Computed values

At the PBEsol ΔSCF on HSE06 geometries level, a Ge atom (bonded to 3 O at 1.76 Å and 1 Ge at 2.42 Å; 0.3 Å into the amorphous GeO2 from the interface) in a stack of GeO$_{2}$/Ge(001) (remark: atoms' shifts narrowly missed their lab check; one small model of the interface; includes this model's interface dipole) shows an E$_{B}$ − ⟨E$_{B}$⟩ for Ge 2p (average taken inside the Ge layer) of 1.16 eV, an initial-state contribution to the Ge 2p core-level shift relative to the mean line inside the Ge of 0.09 eV and a screening contribution to the Ge 2p binding energy shift relative to the average in the interior of the Ge layer of 1.07 eV. At the HSE06 ΔSCF level, a Ge atom (bonded to 2 Si at 2.38 to 2.39 Å and 2 Ge at 2.42 to 2.44 Å; 3.8 Å from the defect's centre; 2.1 Å into the Si0.5Ge0.5 from the interface) at a Ge vacancy (charge 0; 4.9 Å into the Si0.5Ge0.5 from the interface) in a stack of pseudomorphic Si$_{0.5}$Ge$_{0.5}$/Si(001) (remark: atoms' shifts narrowly missed their lab check; one small model of the interface) shows a Ge 2p core-level shift relative to the same atom in the defect-free structure of -0.08 eV.